Calculated properties

* beta-Ga2O3 [C2/m], interstitial C, charge +4: DFT-HSE06 (remark: rough, as a distortion around the defect is nearly unstable) C–O stretching force constant for the nearest O atom 47.4 eV/Å², bond-stretching force constant between carbon and each of its 2nd to 3rd closest oxygen atoms 30.1 eV/Å²